DFT results

compound	symmetry	system	method	remark	result
La2Pt6Zn	P-3m1	-	DFT-r2SCAN	-	unit-cell parameter a 5.674 Å; lattice parameter c 6.144 Å; volumetric mass density 14.68 g cm⁻³; mean distance to the closest neighbouring atom 2.658 Å; avg. distance from Pt to its 9 NNs 2.842 Å
phenacite-type germanium nitride	-	-	DD-RSH-CAM	-	calculated largest gap near E_F 4.525 eV; calculated HOMO-LUMO gap 4.525 eV
monoclinic RhSc2GeSi	C2/m	neutral Ge monovacancy (V_{Ge}), supercell size: 30 atoms, reference: pure elements	DFT-HSE06	doubtful: it includes the strain energy of another functional's geometry	ΔE_f 3.19 eV
monoclinic NiCo3Ti2Si2Ge2	C2	-	DFT-r2SCAN	-	calculated energy gap 0.00 eV
monoclinic Li2BrI(010)	Cm	t_film = 10.8 Å	DFT-HSE06	-	mean distance to the closest neighbouring atom 2.540 Å; film thickness measured between the outermost atomic centers 9.118 Å; shortest interatomic distance d_min 2.420 Å
Co2FeAl	Fm-3m	V substituting for Co, 1 in 16	DFT-r2SCAN	doubtful	substitution energy 0.74 eV
IrSbTe	P213	(001) surface, 9.6 Å film	N12-SX	-	electron affinity χ 4.18 eV
Co2MoTi3	-	slab model of the (101) surface, t_film ≈ 9 Å, surface ∥ parent {310}_cubic, outermost Co → Ru	DFT-r2SCAN	-	net magnetization 0.23 μB/atom
cubic PtSi2	Fm-3m	Al substitutional on Pt (Al_{Pt}), 1/16 substitution	HSEsol	-	mean density of states in a window of roughly ±0.4 eV centred on E_F 0.236 states/eV per atom
tetragonal MgSr4Ba5(110)	P4/mmm	t_film = 6.1 Å	DFT-r2SCAN	-	mean distance to the closest neighbouring atom 4.077 Å; film thickness measured between the outermost atomic centers 3.306 Å; shortest interatomic distance d_min 3.576 Å
MgAgCl3	P-31m	(10-10) surface, 22.7 Å film	DFT (LDA)	-	electron affinity χ 4.35 eV
orthorhombic Cu13Au3	Amm2	neutral B interstitial (B_{i}), periodic cell with 32 atoms	DFT-r2SCAN	-	mean density of states in a window of roughly ±0.4 eV centred on E_F 0.283 states/eV per atom